Computed values

HSE06-D3(BJ)//r²SCAN+rVV10 predicts that the reaction Al* + 3 F* + C2H6(g) → AlF2(C2H5)(g) + HF(g) at the added Al atom (originally bonded to 5 F) on α-AlF₃(011̄2) plus one AlF₃ unit (in-plane supercell area: 1.92 nm2) (remark: r2SCAN+rVV10 missed its lab check on which materials etch) has an overall reaction energy per atom removed of 4.92 eV.
r²SCAN + T-matrix and Boltzmann transport gives Re on Al's site in α-Al2O3 (R-3c) (charge +1, 3 unpaired electrons, no free-carrier scattering, 1e20 defects/cm³) (remark: this method missed its lab check on dopants that give free carriers; the defect's scattering is probably a little low; leaves out scattering by the defect's spin or reorientation) an average inverse phonon lifetime due to defects at 2 THz of 4.0 ns⁻¹, an average inverse phonon lifetime due to defects at 3 THz of 42 ns⁻¹, an average inverse phonon lifetime due to defects at 4 THz of 390 ns⁻¹, an average inverse phonon lifetime due to defects at 6 THz of 160 ns⁻¹, an average inverse phonon lifetime due to defects at 8 THz of 120 ns⁻¹ and an average inverse phonon lifetime due to defects at 12 THz of 130 ns⁻¹.
RPBE on r²SCAN+rVV10 geometries gives lone Ru atom on a substrate-free pristine 1T-PtS₂ single layer (remark: not checked against measurements; may not be converged; a trap on the path costs more to leave; assumes that the spin changes freely) an energy barrier for passing through the monolayer from the landing site of 1.26 eV.
r²SCAN molecular dynamics gives one impact of a neutral 15 eV He atom on bare W(100) (incident along the normal, on a line that passes 1.81 Å from W at the top and 1.89 Å from W at the top, slab at 0 K, depths below the host's highest atom, negative above it) (remark: one trajectory, not a mean) an Ek(slab) after 0.5 fs of 0.00 eV, an Ek(slab) after 2.9 fs of 0.00 eV, an Ek(slab) after 5.4 fs of 0.00 eV, an Ek(slab) after 7.8 fs of 0.00 eV, an Ek(slab) after 10.4 fs of 0.00 eV and an Ek(slab) after 13.2 fs of 0.01 eV.
r²SCAN+rVV10 predicts that GaN with 4.17% cation-site Lu doping in the layered-hexagonal (h-BN-type) phase, layers held planar (zero stress, one Ga₄₆Lu₂N₄₈ special quasirandom structure (SQS)) has a mean atomic charge of Ga from Bader analysis of 1.70 e, a mean atomic charge of Lu from Bader analysis of 1.96 e and a mean atomic charge of N from Bader analysis of -1.71 e.
LDA predicts that SrHfO₃ (perovskite) ((001) epilayer, biaxial strain -3%, SG I4/mcm, pseudocubic a ≤ b, single domain, T = 0 K, const. strain) (remark: not checked against measurements; its symmetry isn't settled) has an average total (electronic + ionic) dielectric constant of 26.3, a zero-frequency dielectric constant for E ⊥ film plane of 28.6, an a-axis static dielectric constant of 25.2, a b-axis static dielectric constant of 25.2 and a total (ionic + electronic) dielectric constant in the c direction of 28.6.
r²SCAN gives an O atom (bonded to 2 In and 2 Zn; 2.82 Å from the defect) at an O vacancy holding one H (charge +1; as H on metal; the missing O was bonded to 3 In and 1 Ga; nearest metals Ga at 1.8 Å, In at 2.2 Å, In at 2.3 Å, In at 2.3 Å and In at 3.4 Å) in a-InGaZnO (In:Ga:Zn = 5:1:3) (remark: not checked against measurements; a learned potential made the glass; without the cell's charged background, about 0.2 eV higher per unit of positive charge; with the core hole its sign may differ) an O 1s BE shift (initial state only) vs. mean O BE of the defect-free film of 0.18 eV and an initial-state ΔBE(O 1s) vs. the same atom without the defect of 0.17 eV.
optB88-vdW//r²SCAN+rVV10 predicts that the reaction O-H* + Ru(tmm)(CO)3 → O-Ru(CO)3(tmm·H)* (Ru(tmm)(CO)3 = tricarbonyl(trimethylenemethane)ruthenium) at a full inhibitor layer of aniline (bound by aniline + OH* → C6H6N* + H2O; 2.7 per nm²) on a-TiO₂ (4.1 OH/nm²) (1.46 nm² periodic slab model) (remark: not checked against measurements; one patch of a glass that a learned potential made; other bonds change too) has a reaction energy to the adsorbed products, relative to the separated reactants of -1.51 eV.
HSE06 predicts that a Ru atom occupying a Ta lattice site (Ru_Ta) in orthorhombic Ta₃N₅ (8f site, 6-fold N coordination, ⟨d⟩ = 2.09 Å) (remark: less sure for a partly filled d or f shell) has a transition level (3+/0) above Ev of 0.86 eV, a transition level (3+/0) below Ec of 1.41 eV, an acceptor level (0/1-) above Ev of 1.23 eV, an acceptor level (0/1-) below Ec of 1.04 eV, a double acceptor level (1-/2-) above Ev of 1.54 eV and a double acceptor level (1-/2-) below Ec of 0.73 eV.
r²SCAN+rVV10 on rev-vdW-DF2 geometries gives an ordered monolayer of the amine C12H27N (R-NH2 → RNH2*, R = dodecyl) on pristine Ru(0001) (3.97 × 10¹⁴ molecules/cm², 1 per cell) (remark: not checked against measurements) a ΔE_rxn per molecule (vs uncoated surface + gas, negative if favourable) of -2.21 eV and a bare-surface work function Φ0 of 5.17 eV.
r²SCAN+rVV10 gives the reaction O-H* + SiH4 → O-SiH3* + H2 on amorphous Si₂N₂O (1.7 NH₂/nm², 3.4 OH/nm², 3.4 NH/nm²) (1.18 nm² periodic slab model) (remark: not checked against measurements; its edge-sharing tetrahedra may be unusually reactive; one patch of a glass that a learned potential made; the gaseous product is hardly bound there; the slab has a lower form) a reaction energy to the adsorbed products, relative to the separated reactants of -0.94 eV.
CCSD(T)//ωB97X-D3(BJ) gives the gas-phase protolysis Si(CH3)3(N(CH3)2) + HCl → SiCl(CH3)2(N(CH3)2) + CH4 (remark: the same calculation in ωB97M-V missed its lab check on activation energies) an activation enthalpy ΔH‡ at 298 K for the singlet pathway from isolated reactants of 133.4 kJ mol⁻¹.
HSE06 gives Mo on Be's site in wurtzite BeO (P63mc) a Mo–O nearest-neighbour bond length for charge -2 of 2.10 Å, a Mo displacement from the ideal lattice site, charge state -2 of 0.46 Å, a Mo–O nearest-neighbour bond length for charge -3 of 2.09 Å, a Mo displacement from the ideal lattice site, charge state -3 of 0.42 Å, a Mo–O nearest-neighbour bond length for charge -4 of 2.01 Å and a Mo displacement from the ideal lattice site, charge state -4 of 0.22 Å.
r²SCAN predicts that Be-doped GaAs (F-43m, 8.1×10²⁰ cm⁻³, 3.7% of Ga sites substituted) (without spin-orbit coupling, periodic arrangement of neutral dopant atoms, undoped bulk r2SCAN cell dimensions) (remark: not checked against measurements) has a rigid-band EV − EF of the undoped host at the same hole density of 0.251 eV and a DOS at the Fermi level in the rigid-band approximation (undoped host, same hole density) of 5.1e+21 per eV per cm³.
RPBE//rev-vdW-DF2 predicts that the reaction Co(iPr-dad)2(g) → Co(s) + 10/3 CH3CHCH2(g) + 4 HCN(g) + 2 CH4(g) (iPr-dad: 1,4-diisopropyl-1,4-diazabutadiene) (remark: this method missed its lab check, putting depositions too far uphill) has an electronic energy of reaction of 3.31 eV, a ΔG_rxn (200 °C, each gas at 1 bar) of -4.15 eV, a ΔG_rxn (300 °C, each gas at 1 bar) of -5.54 eV and a ΔG_rxn (400 °C, each gas at 1 bar) of -6.92 eV.
ωB97M-V/SMD//B3LYP-D4 gives the hydrolysis of the Si–C bond in SiF₃-CH₂CH₂SiH₃ (a cluster model of SiC or SiCO) by water in aqueous solution (pure water, 3 explicit water molecules added, via the associative pathway) (remark: this method missed its lab check) a gas-phase electronic energy component of the Gibbs free energy of activation at 25 °C of 131.4 kJ mol⁻¹, a continuum solvation contribution to the Gibbs energy of activation at 25 °C of -29.0 kJ mol⁻¹, a zero-point component ΔE_ZPE of the Gibbs activation energy at 25 °C of -1.8 kJ mol⁻¹, a thermal enthalpy contribution to the Gibbs free energy of activation at 25 °C of -2.7 kJ mol⁻¹ and a −TΔ‡S (25 °C) of 50.5 kJ mol⁻¹.